Calculated properties

formula; system; functional; remark; result
Co substituting for Ti at the (113) twin boundary in C54 TiSi2; substituting for Ti 3.5 Å from the boundary plane, one solute atom per 0.72 nm², with a the shortest axis and c the longest; r2SCAN; not checked against measurements; bulk-to-segregation-site energy difference for the solute, substitutional in bulk TiSi2 as reference (negative = exothermic segregation) -0.35 eV
Mo substituting for Ti at the coincidence interface of C54 TiSi2(001) with Si-terminated 3C-SiC(111); one solute atom per 0.59 nm², matched at 3:7 surface cells, rotated by 10.7°, SiC strained by 1.6% and 1%, with a the shortest axis and c the longest; RPBE; "not checked against measurements; an idealized interface, with no sites tried inside the SiC"; min E_seg vs. substitutional solute in bulk TiSi2 (E_seg < 0: segregation favored) 0.01 eV